DFT results

hydroxylated monoclinic HfO2 (001) facet with 7.6 μ-OH groups per nm², Hf atom (in C8H25HfN4; bonded to 4 N, and to 2 O of the surface) of reacted Hf(NMe2)4 (turned into C8H25HfN4 (with H from the slab, on Hf and O)), adsorbed at an areal density of 0.95/nm²
functional: r²SCAN ΔSCF on r²SCAN+rVV10 geometries
remark: its lab check passed, but had no case like this; its calibration, in a metal, may not carry over; other products may be lower; less sure for a transition metal in a compound
core-level Hf 4f7/2 binding energy (from the vacuum level of the adsorbate-free surface, calibrated to one measured line): 21.10 eV